Computed values

Q: What does harmonic transition-state theory on rev-vdW-DF2 give for the surface reaction MoCl₄_ads → MoCl₃_ads + Cl_ads on Mo(321) with 5.4 × 10¹⁴ cm⁻² of preadsorbed Al (A = 1.11 nm²) (remark: this method missed its lab check on clean surfaces' barriers; may be too fast, as any rise to the separated fragments isn't counted)?
A: The log₁₀ of the surface reaction probability per collision from the gas phase at 300 °C is 0.0.

Task: estimate the harmonic transition-state theory on r²SCAN+rVV10//rev-vdW-DF2 result for the reaction RuH2(PF3)4* → RuH2(PF3)3* + PF3* on Ru(0001) precovered with 7.5 O per nm² (1.59 nm² cell) (remark: the same calculation in rev-vdW-DF2 missed its lab check on clean surfaces' barriers; an earlier saddle may be higher; may be too fast, as any rise to the separated fragments isn't counted; further bonds break past the saddle).
Answer: common logarithm of the reaction probability per surface collision from the gas phase at 300 °C, layer blocking not included 0.0

Task: estimate the harmonic transition-state theory on r²SCAN+rVV10//rev-vdW-DF2 result for the reaction Rh(CH2CHCHCH2)(Cp)* → Rh(CH2CHCHCH2)* + (Cp)* on Rh(111) precovered with 12.7 H per nm² (A = 1.57 nm²) (remark: the same calculation in rev-vdW-DF2 missed its lab check on clean surfaces' barriers; the slab's lower magnetic state isn't used; may be too fast, as any rise to the separated fragments isn't counted).
Answer: common logarithm of the reaction probability per surface collision from the gas phase at 300 °C, layer blocking not included 0.0

Q: What does harmonic transition-state theory on RPBE//rev-vdW-DF2 give for the surface reaction CH₃CH₂I_ads → C₂H₅_ads + I_ads on Ir(111) with 7.8 × 10¹⁴ cm⁻² of preadsorbed Cl (A = 1.03 nm²) (remark: the barrier may be too high, as the path starts above the reactants' lowest state; the layer rearranges into a higher form than its reference, and a lower one may exist; the search may have missed a lower arrangement of the layer; a lower path, on which other bonds change too, may exist)?
A: The common logarithm of the reaction probability per surface collision from the gas phase at 300 °C, layer blocking not included is -29.5.